Simulation summary

Q: What does RPBE//rev-vdW-DF2 give for the elementary step Al(CH3)2(Cp)* -> Al(CH3)2* + (Cp)* on the Al/Ru-terminated RuAl(110) slab (remark: this method puts whole depositions too far uphill; an adsorbate's ring lies on the surface, and has nearly left its metal)?
A: The ΔE_rxn (species adsorbed separately) is -0.52 eV.

Q: What does ωB97M-V//ωB97X-D3(BJ) give for the protolytic elimination of H2 from SiH2I2 + HN(CH3)2 to form SiHI2N(CH3)2 in the gas phase?
A: The enthalpy change from reactants to products at 298 K is -64.2 kJ/mol, the Gibbs free energy of reaction at 100 °C and 1 bar is -48.0 kJ/mol, the Gibbs free energy of reaction at 200 °C and 1 bar is -43.6 kJ/mol, the Gibbs free energy of reaction at 300 °C and 1 bar is -39.4 kJ/mol and the Gibbs free energy of reaction at 400 °C and 1 bar is -35.3 kJ/mol.

Task: estimate the DFT (r2SCAN) result for antisite oxygen on the nitrogen sublattice neighboring a substitutional boron impurity at the silicon site (O_N–B_Si) in sinoite (Si2N2O) (charge 0, C1 symmetry, local vibrational mode: the highest of 2, mainly a stretch of O-B) (remark: its lab check passed, but had no case like this; may lie within the host's longitudinal optical band).
Answer: harmonic vibrational wavenumber 1235 1/cm and harmonic local-mode frequency with boron-10 substituted for the defect's boron-11 atom 1265 1/cm

Task: estimate the ωB97M-V//ωB97X-D3(BJ) result for the gas-phase dissociation SeH(NHtBu)⁻ (in loosely held pieces) → Se(NHtBu) + H⁻ (remark: not checked against measurements).
Answer: energy of dissociation at 0 K 2.34 eV